First-principles data

| compound | space group | theory | result |
|---|---|---|---|
| CuAu3Al2 | Pmn2_1, no. 31 | r²SCAN | compression modulus 146 GPa |
| Sc3V11C12 | Cm, no. 8 | r²SCAN | calculated energy gap 0.00 eV |
| Y8AlSi2O16(AsO4) | P1, no. 1 | r²SCAN | formation energy from the elements -3.46 eV atom⁻¹ |
| Zn3As2Se6 | I-43m, no. 217 | HSE | calculated energy gap 2.71 eV |
| LiTa3Os4 | Im-3m, no. 229 | r²SCAN | compression modulus 277 GPa |
| SrCa2O3 | I4/mmm, no. 139 | r²SCAN | G-modulus 71 GPa; elastic modulus 175 GPa |
| SrAg2SiS4 | I-42m | r2SCAN+rVV10 | formation energy from the elements -1.02 eV atom⁻¹ |
| Ba2Ca13Pt6In3 | C2/m, no. 12 | r²SCAN | density ρ 5.50 g/cc; energy relative to competing phases 20 meV/atom; atomisation energy per atom 3.78 eV atom⁻¹; density of states at the Fermi energy 0.39 per eV per atom |